DFT results

The reaction CH3O3S* + H2O → MeSO3H + OH* at a full inhibitor layer of methanesulfonic acid (bound by MeSO3H → CH3SO3* + ½ H2; 6.1 per nm²) on bare (110) face of tungsten (at a gas pressure of 10 Pa, in a 1.48 nm² simulation cell) was studied in transition-state theory on r2SCAN+rVV10 (remark: this method missed its lab check on layers' densities and losses; a higher saddle may lie on the way; a lower path may exist; the top comes before the co-reactant splits), where its log10 of the rate constant of the reverse reaction in s⁻¹ at 250 °C equals 10.1 and its log10 of the reaction probability per impingement at T = 250 °C equals -10.2.
Within ωB97M-V//ωB97X-D3(BJ), gaseous Mg(NMe2)2 (name: bis(dimethylamido)magnesium) is found to have an E(cation, optimized) − E(cation, neutral geometry) of -0.24 eV.
Within DFT (PBEsol), (Mg, Nb)-codoped w-GaN with Mg on 25% and Nb on 12.5% of cation sites (cell relaxed to zero stress, single Ga₃₀Mg₁₂Nb₆N₄₈ SQS, all units switched together via the layered hexagonal phase) (remark: the same calculation in r2SCAN+rVV10 missed its lab check; real films switch at far lower fields) is found to have a forward intrinsic coercive field (maximum-slope estimate from the switching path) of 20.2 MV/cm and an Ec,int from the path's maximum slope, backward direction of 19.7 MV/cm.
Within ωB97M-V//ωB97X-D3(BJ), the gas-phase addition RuO4 + H2 → RuH(O)3(OH) (remark: not checked against measurements; a species has a lower, rearranged form) is found to have a molar reaction enthalpy ΔrH at T = 298 K of 36.6 kJ mol⁻¹, a Gibbs free energy change for the reaction at 100 °C and 1 bar of 73.3 kJ mol⁻¹, a Gibbs free energy change for the reaction at 200 °C and 1 bar of 83.5 kJ mol⁻¹, a Gibbs free energy change for the reaction at 300 °C and 1 bar of 93.9 kJ mol⁻¹ and a Gibbs free energy change for the reaction at 400 °C and 1 bar of 104.3 kJ mol⁻¹.
Within DFT (r2SCAN), a carbon-for-tantalum substitution (C(Ta)) in B-Ta₂O₅ is found to have an unpaired-spin count for q = +3 of 0.0, an unpaired-spin count for q = +2 of 1, an unpaired-spin count for q = +1 of 0.0 and an unpaired-spin count for q = -1 of 0.0.
Within ωB97M-V/SMD//B3LYP-D4, the fourth transition state in the aqueous cleavage of the Si-O bond of SiF3-OSiH3 (a cluster model of SiO2) by HF with H3PO4 (3 further explicit waters, etchant at 1 mol/L, its parts already together, associative path; at this point: Si-O breaks and H transfer) is found to have a Si-O WBO (bond to leaving group) of 0.08, a central Si atomic charge (IAO) of 2.04 e and a leaving-oxygen IAO charge of -0.86 e.
antipolar orthorhombic Pbca HfO₂ with an aluminum cation fraction of 6.25% and a compensating oxygen-vacancy concentration of 1.56% of O sites (+2% biaxial strain relative to the polar phase's (001) plane, lowest-energy orientation for this phase, one Hf₃₀Al₂O₆₃ SQS cell) was studied in r2SCAN+rVV10 (remark: not checked against measurements), where its energy relative to the polar orthorhombic Pca2_1 film equals 0.2 meV per formula unit.
A Ga atom (bonded to 4 O at 1.85 to 1.90 Å) in amorphous mixed oxide of indium, gallium and zinc in the atomic proportions 1:1:2 (no defects, quench #6) was studied in HSE06 on r2SCAN geometries (remark: such values missed their lab check; a learned potential made the glass), where its ⁷¹Ga QCC (C_Q) equals 32.4 MHz.
Cu solute at the Σ5(210)[001] STGB in fcc Al (solute at its minimum-energy site, area per solute 0.89 nm²) was studied in DFT (r2SCAN), where its shortest Cu-Al distance from the solute equals 2.43 angstrom and its Voronoi volume VV of solute Cu equals 13.2 Å^3.
Within DFT (r2SCAN), P on Si's site next to a vacancy of C in 4H-SiC (P63mc) (in its lowest form at each charge) (remark: not checked against measurements) is found to have a lowest principal value of the force dipole tensor at defect charge q = +1, Fermi level at the top of the valence band (positive when it dilates the crystal) of -10.0 eV, an intermediate principal component of the defect elastic dipole in charge state +1, Fermi energy at the valence-band maximum, positive for a defect that expands the host of -10.0 eV and a most positive principal value of the elastic dipole tensor for charge state +1, Fermi level pinned at the VBM (positive for an expansive defect) of 12.5 eV.
single Pb atom on freestanding monolayer 1H-WS₂ with a V_W defect was studied in HSE06+rVV10 on r2SCAN+rVV10 geometries (remark: not checked against measurements; leaving the opening costs more), where its through-sheet diffusion barrier from where the atom lands equals 1.43 eV.
A freestanding 0.96-nm-diameter nanowire oriented along the [0001] direction of MoP (P-6m2) (16 atoms/cell, cell formula Mo₈P₈, 300 K, I ∥ wire axis) was studied in RPBE on rescaled r2SCAN geometries (remark: not checked against measurements; functionals differ widely on its moments), where its ballistic conductance equals 4.54 G₀, its Sharvin conductance per unit cross section GSh/A equals 0.479 ×10¹⁵ S/m², its ballistic conductance per unit area relative to bulk equals 0.650, its electrical conductivity normalized to the bulk value for the same constant relaxation time equals 0.244 and its relative contribution of the majority spin channel to the total ballistic conductance equals 49 %.
A Ga atom (neighbours O at 1.81, 1.84 and 1.87 Å; H at 1.58 Å; nearest metal Zn at 2.93 Å; 1.58 Å from the defect) at interstitial H (charge -1; as H on metal; nearest metals Ga at 1.6 Å, Ga at 2.0 Å, Zn at 2.6 Å, Zn at 3.1 Å and In at 3.3 Å) in amorphous mixed oxide of indium, gallium and zinc in the atomic proportions 2:1:3 was studied in r2SCAN ΔSCF (remark: not checked against measurements; a learned potential made the glass; usually not the lowest form at this charge; without the cell's charged background, about 0.2 eV higher per unit of positive charge), where its Ga 2p core-level shift (CLS) from the mean Ga binding energy in the pristine film equals -0.24 eV.
Within ωB97M-V/C-PCM//B3LYP-D4 with no outer waters, [Ga(H₂O)₆]^3+ + H₂NSO₃^- <=> [Ga(H₂NSO₃)(H₂O)₅]^2+ + H₂O (aqueous) (ligand, in any protonation state: sulfamate) (remark: the same calculation in ωB97M-V/SMD missed its lab check) is found to have a lg K for complex formation at 25 °C of 11.8.
Within r2SCAN+rVV10, a full inhibitor layer of N,N-dimethylaniline (bound by PhNMe2 → C8H10N* + ½ H2) on bare Cu(111) (1.48 nm² cell, 2.0 molecules per nm²) (remark: the full layer is unfavourable at 200 °C and 100 Pa; this layer may not form) is found to have a mean d_C-Cu at the adsorbate-surface interface of 2.07 angstrom, a mean Bader (QTAIM) charge of a molecule's largest adsorbed fragment of -0.16 e and a change in the surface-normal dipole moment per cell compared with the uninhibited surface, positive if its positive end is on the vacuum side of 1.04 e Å.
the (Cp)* → CHCHCHCHCH* step on the Ni(111) surface was studied in r2SCAN+rVV10//rev-vdW-DF2 (remark: not checked against measurements), where its reaction energy with each species adsorbed separately equals 0.49 eV.
Hf₀.₅Zr₀.₅O₂ (polar orthorhombic Pca2₁) doped with La on 6.25% of the cation sublattice and charge-balanced by vacancies on 1.56% of O sites (biaxially strained (-3%) (111) film, one Hf₁₅Zr₁₅La₂O₆₃ special quasi-random supercell, monodomain state, direction 1 the long axis and direction 3 the polar axis, with P measured from fluorite) was studied in r2SCAN+rVV10 (remark: not checked against measurements), where its e33 equals -2.25 C/m², its e31 equals -0.90 C/m², its e32 equals -2.11 C/m², its e15 equals -0.02 C/m² and its e24 equals 0.79 C/m².
Within ωB97M-V//ωB97X-D3(BJ), gaseous SiMe2F (name: fluorodimethylsilicon) is found to have an rms radius of the hole orbital for vertical ionization of 1.7 angstrom.
Within DFT (r2SCAN), an O atom (bonded to 2 In, 1 Ga and 1 Zn; 2.74 Å from the defect) at interstitial H (charge -1; as H on metal; nearest metals In at 1.8 Å, Zn at 1.9 Å, Zn at 1.9 Å, Zn at 2.3 Å and Ga at 3.2 Å) in amorphous mixed oxide of indium, gallium and zinc in the atomic proportions 2:1:1 (remark: not checked against measurements; a learned potential made the glass; usually not the lowest form at this charge; without the cell's charged background, about 0.2 eV higher per unit of positive charge; with the core hole its sign may differ) is found to have an initial-state contribution to the O 1s binding energy shift from the average over O atoms in the defect-free film of 0.13 eV and an O 1s binding energy shift in the initial-state approximation, relative to the same atom without the defect of 0.22 eV.
a tetragonal BaTiO₃(001) film (space group P4mm) between two short-circuited RuO₂-terminated SrRuO₃(001) electrodes (17 cation planes thick, ending in BaO, cubic perovskite SrRuO3 strained to fit the film, abrupt single-domain model, planes counted from the interface that the polarization points away from) was studied in r2SCAN+rVV10 (remark: not checked against measurements), where its average cation Bader charge in cation layer 13 equals 1.56 e, its average cation Bader charge in cation layer 14 equals 2.30 e, its average cation Bader charge in cation layer 15 equals 1.56 e, its average cation Bader charge in cation layer 16 equals 2.29 e and its average cation Bader charge in cation layer 17 equals 1.56 e.
An O atom (bonded to 2 In and 2 Zn; 3.27 Å from the defect) at interstitial H (charge -1; as H on metal; nearest metals In at 1.9 Å, Zn at 1.9 Å, Zn at 3.0 Å, In at 3.1 Å and In at 3.3 Å) in amorphous mixed oxide of indium, gallium and zinc in the atomic proportions 5:1:6 was studied in HSE06 on r2SCAN geometries (remark: such values missed their lab check; a learned potential made the glass; usually not the lowest form at this charge), where its ¹⁷O quadrupole coupling constant (C_Q) equals 2.66 MHz.
Within PBE0-D3(BJ)//ωB97X-D3(BJ), dissociative ionization of gas-phase CH₃CF=CH₂ by electron impact to give H⁺ + CH₂CFCH₂ + 2e⁻ (parent molecule: 2-fluoropropene) is found to have a 0 K thermochemical threshold energy of 17.25 eV.
Within harmonic transition-state theory on rev-vdW-DF2, the reaction MoCp(CO)2(NO)* → Mo(CO)2(NO)* + (Cp)* on Mo(110) precovered with 4.6 H per nm² (A = 1.75 nm²) (remark: this method missed its lab check on clean surfaces' barriers; DFT didn't follow the whole path; may be too fast, as any rise to the separated fragments isn't counted) is found to have a log₁₀ of the forward rate constant kf (s⁻¹) at 200 °C of -15.3, a log₁₀ of the forward rate constant kf (s⁻¹) at 300 °C of -10.2, a log₁₀ of the forward rate constant kf (s⁻¹) at 400 °C of -6.6 and a log10 of the reactive uptake coefficient at 300 °C, excluding site blocking by the layer of 0.0.
threefold-coordinated Si atom bonded to two Si and one O, close to the SiO₂/Si(001) interface (1.2 Å into the Si from interface 1, total charge 0, reaction: Si-H → bare Si + H in a nearby bond) was studied in hybrid DFT (HSE06) (remark: one path at one site in one model; this method missed its lab check), where its forward activation energy equals 2.93 eV, its barrier height for the reverse reaction equals 0.51 eV and its total-energy change from initial to final state equals 2.42 eV.